Calculated properties

gaseous MgF2, name: magnesium difluoride by ωB97M-V//ωB97X-D3(BJ) → weight of Mg-centered 3s orbitals in the relaxed anion's excess-electron orbital 63 %, weight of F-centered 2p orbitals in the relaxed anion's excess-electron orbital 5 %, share of the attached electron's orbital in the relaxed anion not accounted for by the isolated atoms' occupied shells 30 %, r_rms of the extra electron's orbital in the relaxed anion 2.5 Å
the gas-phase reaction Ag(NH2) → Ag + NH2 by CCSD(T)//PBE0-D3(BJ) (remark: not checked against measurements) → bond dissociation enthalpy at 298 K 183.8 kJ mol⁻¹
pristine Ru(0001), surface Ru atom (bonded to 9 Ru, and to O of the adsorbate; 0.1 Å above the adsorbate-free surface's top heavy atom; one of 3 alike) beside reacted N2O (split into N2 (on Ru) and O (on Ru)), surface coverage 0.99 nm⁻² by r2SCAN+rVV10 (remark: other products may be lower) → lower end of the Ru–Ru bond-length range 2.58 Å, longest Ru–Ru bond 2.87 Å, r(Ru_surf–O_ads) 1.99 Å
wurtzite AlN with Lu on 50% of the cation sites, stress-free, one quasi-random Al24Lu24N48 cell by r2SCAN+rVV10 → effective coordination number of aluminum 3.9, d_mean(Al), bond length 1.922 Å, effective coordination number of lutetium 4.1, d_mean(Lu), bond length 2.187 Å, effective coordination number of nitrogen 3.5, d_mean(N), bond length 2.012 Å
2H-molybdenum(IV) selenide, boron at the molybdenum position by DD-RSH-CAM (remark: a lower state may be missing; this method missed its lab check on levels) → zero-phonon line for electron capture in charge state 0 0.87 eV, relaxation energy for electron capture in charge state 0 0.03 eV, luminescence band maximum for radiative capture of an electron by the defect with charge 0 0.84 eV, PL band width W(300 K) for electron capture by the 0 state 0.09 eV
single water molecule incorporated molecularly or as two hydroxyl groups in melt-quenched amorphous InGaZnO4 (3 K/ps), at a site beside a void where it rests at charge 0 as a whole molecule, with O bonded to Zn at 2.08 Å by HISS (remark: a learned potential made the glass; not checked against measurements, and a related check on crystals missed; one site in one model) → reaction energy for dissociation of the molecule into two hydroxyls 0.27 eV
the reaction cyclo[CH(SiI)CHCHCHCH]* → (Cp)* + SiI* on Si-terminated IrSi(011) (axes b < a < c) by harmonic transition-state theory on rev-vdW-DF2 (remark: this method missed its lab check on barriers; an adsorbate has partly split; no saddle, as the path falls straight to the products; further bonds break past the saddle) → common logarithm of the rate constant of the back reaction in s⁻¹ per site, at 300 °C and unit coverages 12.7
amorphous In-Ga-Zn-O (In:Ga:Zn = 1:3:2), Ga atom (neighbours O at 1.84, 1.86 and 1.91 Å; H at 1.60 Å; nearest metal Ga at 2.84 Å; 1.6 Å from the defect) at an O vacancy holding one H (charge +1; as H on metal; the missing O was bonded to 1 In and 3 Ga; nearest metals Ga at 1.6 Å, Ga at 2.3 Å, In at 2.4 Å, Ga at 2.5 Å and Ga at 3.1 Å) by r2SCAN meta-GGA (remark: such values missed their lab check; a learned potential made the glass) → ⁷¹Ga quadrupolar coupling constant C_Q 17.9 MHz, ηQ 0.58
one Si atom replacing C in the vicinity of the SiO2/4H-SiC(11-20) interface, 3.7 Å into the 4H-SiC from interface 2, at a site bonded to 4 Si, Fermi level at the VBM of 4H-SiC, against Si and graphite by HISS (remark: one site in one model; includes a wider rearrangement of the stack; not converged with the cell's size; its depth differs with its charge; not checked against measurements) → formation energy (q = +4) -1.70 eV, formation energy (q = +3) -0.66 eV, formation energy (q = +2) 0.45 eV
amorphous In-Ga-Zn-O (In:Ga:Zn = 10:1:1), O atom (neighbours In at 2.07 Å (which has 5 O), In at 2.19 Å (5 O), In at 2.29 Å (5 O), In at 2.43 Å (6 O); 3.05 Å from the defect) at an O vacancy holding one H (charge -1; as H on metal; the missing O was bonded to 4 In; nearest metals In at 1.7 Å, In at 1.9 Å, In at 2.2 Å, In at 3.1 Å and In at 3.7 Å) by LAK on r2SCAN geometries (remark: such values missed their lab check; a learned potential made the glass; it may ionize in a larger cell; metals trap two of the electrons, and in HSE06 such forms are almost never as stable as charge +1) → ¹⁷O quadrupolar coupling constant C_Q 2.62 MHz, ηQ 0.66
clean MgO(100) surface, surface Mg atom (bonded to 5 O, and to O of the adsorbate; level with the adsorbate-free surface's top heavy atom; one of 3 alike) beside intact adsorbed W(CO)6, surface coverage 0.71 nm⁻² by PBEsol ΔSCF on r2SCAN+rVV10 geometries (remark: its lab check passed, but had no case like this) → Mg 2p3/2 core-level shift with respect to the substrate line 0.62 eV
Ti at the Σ5 (210)[001] symmetric tilt grain boundary in bcc Mo, one solute atom per 0.89 nm² by r2SCAN meta-GGA (remark: only its sign was checked against measurements) → Rice-Wang strengthening energy per solute atom (positive = strengthening, negative = embrittling), solute in its most stable site on either fracture surface -0.28 eV, Δ(2γ_int), solute at its most stable site on either fracture surface -0.05 J m-2
SiO2 (amorphous, Si:OH = 6:1, model formula Si36O75H6), reaction Si-O + H2O → Si-OH + H-O of one molecule with one Si-O bond, single 1.63 Å bond picked for low TS energy, attacked Si 4-fold coordinated by O, leaving O 2-fold coordinated by Si, bond angle at that O 138° by PBE0-D3(BJ) on r2SCAN+rVV10 geometries (remark: not checked against measurements; the glass is a bond-switching model) → E(pre-reaction complex) − E(empty glass) − E(free molecule) -0.33 eV
free-standing (-101) slab of monoclinic (P21/c) ZrO2 with 8 cation layers, adsorbate density 3 NH3/35 Å² on each face by LDA on r2SCAN+rVV10 geometries (remark: not checked against measurements) → surface energy σ (mean of both faces, relative to the crystal and free NH3 at 0 K) 0.0 J m-2, relative energy ΔE taking the bulk m-phase (P21/c) and isolated NH3 at 0 K as zero 0.1 meV per cation, binding energy per adsorbed NH3 relative to the pristine film (negative for favorable binding) -1.116 eV
CH2 adsorbed on α-quartz SiO2(0001) with 9.7 geminal silanols per nm², coverage 0.70 per nm², reacted: CH3O (with OH from the surface, on Si) by r2SCAN+rVV10 (remark: this method missed its lab check; other products may be lower) → ΔE_ads, reactive, from the gas phase (exothermic < 0) -2.53 eV
the aqueous cleavage of the Zn-O bond of Zn(OH)(H2O)2-OZn(OH)(H2O)2 (a cluster model of an oxide of In, Ga, Zn or Sn, such as IGZO or ITO) by HO2⁻ (keeping its O-O bond), 3 further explicit waters, etchant at 1 mol/L, a path on which the metal first binds the new group by ωB97M-V/SMD//B3LYP-D4 (remark: this method missed its lab check; includes the metal's uptake of water; the metal may hold too few waters; forms with a further bridge, which can be much lower, were left out) → electronic energy of the pre-reaction complex with respect to the separated reactants -111.9 kJ mol⁻¹, relative electronic energy of TS1 (Zn–O formation and H transfer, separated reactants set to zero) -78.5 kJ mol⁻¹, ΔE_elec (separated reactants → INT, bond intact, new metal-bound group other than H2O) -106.5 kJ mol⁻¹, electronic energy of the second transition state (Zn–O bond breaking) with respect to the isolated reactants -74.9 kJ mol⁻¹, ΔE_elec of the product complex vs. separated reactants -89.6 kJ mol⁻¹
4H-carborundum [P63mc, hexagonal], magnesium at the silicon position, 4H polytype, charge +1, spin 3/2, on the quasi-cubic site of Si, about C3v symmetry, nucleus: C with 4 Si at 1.88 to 1.90 Å, 2.91 Å from the atom with the most spin, mean of 6 alike by PBEsol on HSE06 geometries → A_iso(¹³C) 2.46 MHz, ¹³C anisotropic hyperfine parameter b (A∥ = a + 2b) 2.14 MHz, net spin within the atom's Voronoi cell 0.070 electrons
rocksalt GaN co-doped with 8.33% Mg on the cation sublattice and 8.33% O on the anion sublattice, fully relaxed, single Ga44Mg4N44O4 SQS by DFT-LDA (remark: the same calculation in r2SCAN+rVV10 missed its lab check) → energy referenced to the wurtzite polymorph 724.2 meV per formula unit
CH3 adsorbed at the bare (110) facet of RuAl, adsorbed without dissociation, 1.00/nm² by RPBE → minimum C-Ru distance between adsorbate C and surface Ru 2.32 Å
amorphous HfO2 with 6.7 OH/nm², reaction Hf(NMe2)4 → HfC8H24N4(H)* (in which the surface's O-H bond parts, with what it took from the surface in brackets; Hf(NMe2)4 = tetrakis(dimethylamido)hafnium) at a full inhibitor layer of methanethiol (bound by MeSH + OH* → CH3S* + H2O; 3.3 per nm²), surface cell area 1.19 nm² by optB88-vdW//r2SCAN+rVV10 (remark: not checked against measurements; from a constrained structure, not a true saddle; one patch of a glass that a learned potential made) → ETS relative to the separated reactants -1.37 eV, shift of the transition-state energy by the inhibitor, inhibited less uninhibited surface, each at its best site 0.90 eV
GaN (gallium mononitride) [P63mc, hexagonal], Sb substituting for N at the I1 intrinsic stacking fault on (0001), q = 0 by r2SCAN meta-GGA (remark: not checked against measurements) → segregation energy at the site closest to the fault plane (negative = bound) -0.067 eV, E_seg at the most stable site near the fault, negative for binding -0.082 eV, Δγ per 1% of sites (dilute random solution estimate) -1.6 mJ/m²
(0001) face of beta-Si3N4 carrying 6.0 NH2 sites and 6.0 NH sites per nm², band of the antisymmetric N-H stretch of hydrogen-bonded NH2 bonded to Si (one mode per cell) at the reacting site after the step N-H* + Hf(MeCp)2Me(OMe) → N-Hf(MeCp)2(OMe)* + CH4, 1.5 nm² surface cell by DFT (PBEsol) (remark: not checked against measurements; the product may have lower forms; rough, from few k-points) → in-plane infrared intensity Ix + Iy per cell 18 km/mol
polar orthorhombic (Pca21) ZrO2 with Sb on 12.5% of the cation sites and compensating vacancies on 3.12% of the O sites, stress-free, one quasi-random Zr28Sb4O62 cell, uniform polarization reversal through the tetragonal structure by r2SCAN+rVV10 → VTS per cation 34.65 Å³, calculated E_gap (at the transition state) 2.6 eV
the aqueous conversion of [WO2(C2O4)(OH)2]²⁻ (distorted octahedral, singlet, ligand bound by 2 carboxyl O) to [WO3(C2O4)]²⁻ (trigonal bipyramidal, singlet, ligand bound by 2 carboxyl O), balanced by liquid water; ligand, in any protonation state: oxalate by r2SCAN-D4/SMD//B3LYP-D4 with no outer waters (remark: not checked against measurements) → ΔG° at 25 °C 13.1 kJ mol⁻¹